Simulation summary

Ru in #194, interstitial H paired with Mo substituting for Ru, separated by 1.99 Å, 4 host atoms adjacent to both, 5 Ru around H, 96-site supercell by r²SCAN => nearest H–Ru separation 1.90 Å